First-principles data

We ran DFT-r2SCAN on LaPtSi (I41md) and found that its V/N is 22 Å^3/atom.
When tetragonal ordered MgTe₀.₅Se₀.₅ (P4/mmm) (1/1 superlattice) is calculated with WC (remark: doubtful: it includes the strain energy of another functional's geometry), the E_f is -1.0 eV atom⁻¹.